formula; symmetry; functional; remark; calculated E_gap [eV]
DyCuOSe; P4/nmm; HSE06; 4f levels left out; 2.4